First-principles data

BLYP run on SnTi3O8 [P-4] finished: volume = 25.8 Å³/atom
DFT-PBE run on Pb3HgTaP4 [P-43m], at a pressure of 8 GPa finished: volume = 26.1 Å³/atom